Simulation summary

CrTi4 [I4/m, #87]; HSE12s; frequency of the lowest Γ-point optical mode (negative values denote imaginary frequencies) 101.6 cm^-1
In5As2Sb3 [R3m]; PBEsol; frequency of the lowest Γ-point optical mode (negative values denote imaginary frequencies) 25.22 cm^-1
ZrSn2CuN [P4/mmm]; PBEsol; frequency of the lowest Γ-point optical mode (negative values denote imaginary frequencies) -215.0 cm^-1
PbHgTeSe [Cm]; PET-MAD-S 1.6 (machine-learned potential); frequency of the lowest Γ-point optical mode (negative values denote imaginary frequencies) 16.56 cm^-1
Na4H4TeSSe2 [Cm, #8]; PET-OMat-S+D3(BJ) (machine-learned potential); frequency of the lowest Γ-point optical mode (negative values denote imaginary frequencies) 44.38 cm^-1
Nb2C [P-3m1, #164]; CHGNet 0.3.0 (machine-learned potential); frequency of the lowest Γ-point optical mode (negative values denote imaginary frequencies) 68.03 cm^-1
HZnOF [Pnma]; r2SCAN; frequency of the lowest Γ-point optical mode (negative values denote imaginary frequencies) 71.20 cm^-1
V2ScYO8 [I-4, #82], (001) biaxial strain, ε = +0.75%; r2SCAN; frequency of the lowest Γ-point optical mode (negative values denote imaginary frequencies) 162.4 cm^-1; ε∞ (isotropic average) 5.058; direction-averaged n(0) 2.249; optical anisotropy Δn (ne − no) -0.127